{"formula": "bare C54-TiSi2(001)", "case": "Mo atom (in Cl3Mo; bonded to 3 Cl, and to 2 Si and 2 Ti of the surface) of reacted MoCl5 (split into Cl3Mo (on Si and Ti) and 2 × Cl (on Ti)), coverage 0.64 per nm²", "xc": "r2SCAN+rVV10", "remark": "the thin slab distorts; the surface is metastable, as it has a lower form; may be in another magnetic state; other products may be lower", "smallest bond length d(Mo–Cl) [Å]": 2.35, "maximum Mo–Cl bond length [Å]": 2.45, "min. Mo-Si bond length (to surface) [Å]": 2.38, "d_max(Mo–Si_surf) [Å]": 2.52, "min. Mo-Ti bond length (to surface) [Å]": 3.04, "d_max(Mo–Ti_surf) [Å]": 3.08}
{"formula": "clean Cu(111) surface", "case": "Mo atom (in Cl3Mo; bonded to 3 Cl, and to 4 Cu of the surface) of the adsorbed product of the step MoCl4* → MoCl3* + Cl* (earlier: MoCl5 dissociates at its bond to Cl), adsorption density 1.14 nm⁻²", "xc": "r2SCAN+rVV10", "remark": "the product may have lower forms", "smallest bond length d(Mo–Cl) [Å]": 2.33, "maximum Mo–Cl bond length [Å]": 2.42, "min. Mo-Cu bond length (to surface) [Å]": 2.39, "d_max(Mo–Cu_surf) [Å]": 3.08, "vertical offset Δz from the highest non-H atom of the pre-adsorption surface [Å]": 2.1}